- Ta4O5 in I41/amd: r2SCAN shear modulus 128 GPa, Young's modulus 326 GPa
- Cu3FeRh4O9 in P-6m2: r2SCAN+U shear modulus 50 GPa, Young's modulus 138 GPa
- theta-alumina: r2SCAN shear modulus 113 GPa, Young's modulus 287 GPa; vs lab value: Al2O3 (phase not stated): shear modulus = 150 GPa (298 K), Young's modulus = 400 GPa (platelets)
- CdMn3S4 in P-43m: r2SCAN shear modulus 18 GPa, Young's modulus 48 GPa
- Cs2AgI in Fm-3m: r2SCAN shear modulus 7 GPa, Young's modulus 16 GPa
- Ta30Ir7Cu3 in Pmmm: r2SCAN shear modulus 113 GPa, Young's modulus 294 GPa
- magnesium scandium sulfide in C2/m: r2SCAN shear modulus 46 GPa, Young's modulus 117 GPa
- bismuth arsenide in C2/m: r2SCAN+rVV10 shear modulus 16 GPa, Young's modulus 40 GPa
- wurtzite cobalt(II) oxide in P63mc: r2SCAN+U shear modulus 35 GPa, Young's modulus 96 GPa; vs lab value: CoO (cubic, Fm-3m): shear modulus = 70 GPa (293 K, polycrystal average from single-crystal data), Young's modulus = 186 GPa (polycrystal, 293 K, isotropic average from single-crystal data)
- La14Cr14O39 in C2: r2SCAN+U shear modulus 85 GPa, Young's modulus 219 GPa
- Tl3In2O5(OH)5 in Pmn21: r2SCAN+rVV10 shear modulus 48 GPa, Young's modulus 127 GPa
- magnesium orthosilicate in Pbam: r2SCAN shear modulus 119 GPa, Young's modulus 296 GPa; vs lab value: Mg2SiO4 (forsterite, Pnma): Young's modulus = 201.39 GPa; Mg2SiO4 (α (olivine), Pnma): shear modulus = 81 GPa (300 K)